Calculated properties

## reaction Au(PH$_3$)(g) + e⁻ → Au⁻(g) + PH$_3$(g)
CCSD(T)//ωB97X-D3(BJ) results
remark: not checked against measurements
thermodynamic threshold energy at 0 K: -1.42 eV

## the gas-phase ion-pair formation e⁻ + GaMe(OAc) → Ga(OAc)⁺ + CH3⁻ + e⁻
r2SCAN-D4//ωB97X-D3(BJ) results
remark: not checked against measurements
thermodynamic threshold energy at 0 K: 9.99 eV

## the gas-phase dissociative electron attachment e⁻ + Ir(C5Me5)(cod) → Ir(C5Me5)⁻ + cod, cod: 1,5-cyclooctadiene
B2GP-PLYP-D3(BJ)//ωB97X-D3(BJ) results
remark: not checked against measurements
thermodynamic threshold energy at 0 K: 4.76 eV

## polar dissociation of an isolated MoO$_2$I molecule to MoO$_2$⁺ and I⁻ by electron impact
CCSD(T)//ωB97X-D3(BJ) results
remark: not checked against measurements; some of this molecule's thresholds have a large triples correction
thermodynamic threshold energy at 0 K: 8.77 eV

## gas-phase negative ion formation via e⁻ + SiCl$_2$(C$_2$H$_4$) → SiCl(C$_2$H$_4$) + Cl⁻
PBE0-D3(BJ)//ωB97X-D3(BJ) results
remark: not checked against measurements
thermodynamic threshold energy at 0 K: 0.99 eV

## the gas-phase dissociative electron attachment e⁻ + SiHBr2I → SiHBrI⁻ + Br
CCSD(T)//ωB97X-D3(BJ) results
remark: not checked against measurements
thermodynamic threshold energy at 0 K: 1.09 eV

## reaction FeH(CO)$_4$(g) + e⁻ → Fe(CO)$_4$⁺(g) + H(g) + 2e⁻
B2GP-PLYP-D3(BJ)//ωB97X-D3(BJ) results
remark: not checked against measurements; a ground state's spin is unsure
thermodynamic threshold energy at 0 K: 10.64 eV

## electron-induced heterolytic dissociation Ir(CO)$_3$ → Ir(CO)$_2$⁻ + CO⁺ in the gas phase
PBE0-D3(BJ)//ωB97X-D3(BJ) results
remark: not checked against measurements
thermodynamic threshold energy at 0 K: 13.57 eV

## the gas-phase dissociative electron attachment e⁻ + MnOCl → MnCl + O⁻
r2SCAN-D4//ωB97X-D3(BJ) results
remark: not checked against measurements
thermodynamic threshold energy at 0 K: 2.77 eV

## gas-phase dissociative electron attachment e⁻ + WO2(OEt)2 → WO(OEt)2 + O⁻
PBE0-D3(BJ)//ωB97X-D3(BJ) results
remark: not checked against measurements
thermodynamic threshold energy at 0 K: 5.55 eV

## H⁻ formation from gaseous CH$_2$FCH$_2$ by electron-induced ion-pair dissociation, leaving a rearranged CH$_2$FCH⁺ fragment, parent molecule: 2-fluoroethyl radical
PBE0-D3(BJ)//ωB97X-D3(BJ) results
remark: not checked against measurements
thermodynamic threshold energy at 0 K: 10.92 eV

## polar dissociation of an isolated AsOBr molecule to AsO⁺ and Br⁻ by electron impact
r2SCAN-D4//ωB97X-D3(BJ) results
remark: not checked against measurements
thermodynamic threshold energy at 0 K: 8.19 eV

## gas-phase dissociative electron attachment e⁻ + TiCpBr3 → TiBr3⁻ + Cp
B2GP-PLYP-D3(BJ)//ωB97X-D3(BJ) results
remark: not checked against measurements
thermodynamic threshold energy at 0 K: 1.47 eV

## gas-phase dissociative electron attachment e⁻ + Ru(acac)(CO)2 → Ru(acac)(CO)⁻ + CO, acac: acetylacetonato
B2GP-PLYP-D3(BJ)//ωB97X-D3(BJ) results
remark: not checked against measurements; a ground state's spin is unsure
thermodynamic threshold energy at 0 K: 1.09 eV

## polar dissociation of an isolated MoF$_2$Cl$_2$ molecule to MoF$_2$Cl⁺ and Cl⁻ by electron impact
B2GP-PLYP-D3(BJ)//ωB97X-D3(BJ) results
remark: not checked against measurements
thermodynamic threshold energy at 0 K: 9.03 eV

## gas-phase dissociative ionization e⁻ + SiMe2(NiPr2) → SiMe2⁺ + NiPr2 + 2 e⁻
ωB97M-V//ωB97X-D3(BJ) results
remark: not checked against measurements
thermodynamic threshold energy at 0 K: 10.41 eV

## the gas-phase ion-pair formation e⁻ + RhI3 → RhI2⁺ (rearranged) + I⁻ + e⁻
B2GP-PLYP-D3(BJ)//ωB97X-D3(BJ) results
remark: not checked against measurements; a ground state's spin is unsure
thermodynamic threshold energy at 0 K: 7.95 eV

## polar dissociation of an isolated RhH(CO) molecule to Rh(CO)⁺ and H⁻ by electron impact
ωB97M-V//ωB97X-D3(BJ) results
remark: not checked against measurements; unsure, as CCSD(T) disagrees
thermodynamic threshold energy at 0 K: 9.56 eV

## polar dissociation of an isolated TaO$_2$ molecule to TaO⁺ and O⁻ by electron impact
CCSD(T)//ωB97X-D3(BJ) results
remark: not checked against measurements
thermodynamic threshold energy at 0 K: 13.26 eV

## the gas-phase dissociative electron attachment e⁻ + Ga(O2CH) → Ga + O2CH⁻
r2SCAN-D4//ωB97X-D3(BJ) results
remark: not checked against measurements
thermodynamic threshold energy at 0 K: 1.33 eV

## gas-phase dissociative electron attachment e⁻ + Zn(OH)(iPr-amd) → Zn(iPr-amd)⁻ + OH, iPr-amd: N,N'-diisopropylacetamidinato
B2GP-PLYP-D3(BJ)//ωB97X-D3(BJ) results
remark: not checked against measurements
thermodynamic threshold energy at 0 K: 3.31 eV

## gas-phase dissociative ionization e⁻ + HNsBu2 → CH3CHNHCH(CH3)CH2CH3 + C2H5⁺ + 2 e⁻, parent molecule: di-sec-butylamine
r2SCAN-D4//ωB97X-D3(BJ) results
thermodynamic threshold energy at 0 K: 11.20 eV

## polar dissociation of an isolated SiOClBr molecule to SiClBr⁺ and O⁻ by electron impact
PBE0-D3(BJ)//ωB97X-D3(BJ) results
remark: not checked against measurements
thermodynamic threshold energy at 0 K: 13.23 eV

## gas-phase dissociative electron attachment e⁻ + Ru(allyl)I(CO)2 → Ru(allyl)(CO)2 + I⁻
ωB97M-V//ωB97X-D3(BJ) results
remark: not checked against measurements
thermodynamic threshold energy at 0 K: -0.88 eV